Simulation summary

OH-terminated amorphous HfO2 (6.7 OH nm⁻²), reaction C4H12NOSi* + H* → C4H13NOSi at a full inhibitor layer of bis(dimethylamino)dimethylsilane (bound by SiMe2(NMe2)2 + H* → SiC4H12N* + C2H7N; 1.7 per nm²), A = 1.19 nm² per cell by r2SCAN+rVV10 (remark: one patch of a glass that a learned potential made) → H–O separation at the saddle point for the bond that forms 1.10 Å, O–H separation at the saddle point for the bond that breaks 1.37 Å, O–Hf separation at the saddle point for the bond that breaks 2.24 Å, lower bound on the imaginary frequency along the reaction coordinate at the transition state 456 cm-1, zero-point vibrational energy correction to the reaction barrier -0.05 eV